Simulation summary

S5SeZn6 (Pmm2, no. 25) | HSE | E_form: -0.93 eV atom⁻¹
InAlO3 (R3c) | PET-OMat-S (machine-learned potential) | elastic modulus C44: 81.65 GPa | Hill-averaged Poisson ratio: 0.271 | polycrystalline longitudinal sound velocity: 6.952 km/s | polycrystalline shear wave velocity: 3.899 km/s | elastic Debye temperature θ_D: 589.1 K
AlCoIrTa (R3m, no. 160) | N12 | volume per atom: 14.0 A^3/atom
HfTi3Zn2 (P4mm), on the lattice of HfTi3Cu2 | GGA-PBEsol | c-axis resistivity–mean free path product: 17.13 10⁻¹⁶ Ω m²